Calculated properties

Task: estimate the LDA result for YPbPI₂ (space group P-6m2) (remark: doubtful).
Answer: hole mass (harmonic mean over directions) 1.246 m_e

Q: What does GGA-PBEsol give for ordered Mg₀.₅Cd₀.₅SnO₃ (space group R3)?
A: The hole mass (harmonic mean over directions) is 2.279 m_e.